the second intermediate in the aqueous cleavage of the Si-N bond of Si(NHSiH3)2(NH2)-NHSiH3 (a cluster model of silicon nitride) by two HF, 3 further explicit waters, etchant at 1 mol/L, its parts already together, associative path; at this point: adduct
functional: B3LYP-D4/C-PCM
Si-N distance (bond to the leaving group): 1.860 Å
Si-F distance (new bond): 1.718 Å
angle between the new bond and the bond to the leaving group: 89 degrees